Computed values

1. K2HfZr3O9 (space group R3m): r²SCAN calculated energy gap 3.94 eV
2. orthorhombic Na5InO4 (space group Pmmn, orthorhombic): DD-r²SCANH with spin-orbit coupling calculated energy gap 5.04 eV
3. orthorhombic NaLi3TiO4 (space group Fmm2, orthorhombic): an optimally tuned hybrid calculated energy gap 7.68 eV
4. MnCuGe (space group F-43m): PBE calculated energy gap 0.00 eV
5. monoclinic BPO4 (space group Cc, monoclinic): HSE06 calculated energy gap 9.11 eV
6. rhombohedral ordered CdTe0.6Se0.4 (space group R3m, rhombohedral): rev-vdW-DF2 calculated energy gap 0.10 eV [observed: CdTe0.6Se0.4 (alloy): band gap 1.32 eV (minimum of gap versus composition)]
7. hexagonal V4WGaC4 (space group P-6m2, hexagonal), non-spin-polarized: r²SCAN calculated energy gap 0.00 eV
8. rhombohedral K2RuSbO6 (space group R3, rhombohedral): r²SCAN calculated energy gap 1.07 eV
9. triclinic (ClOF3)2(Cl2) (space group P-1, triclinic): HSE06 calculated energy gap 3.37 eV
10. orthorhombic ordered K0.5Na0.5BO2 (space group Pmn21, orthorhombic): HSE06 calculated energy gap 5.70 eV
11. tetragonal Rb2NiPdF6 (space group P4/mmm, tetragonal): HSE06 calculated energy gap 3.59 eV
12. cubic FeTeSe (space group P213, cubic): HSE06 calculated energy gap 0.34 eV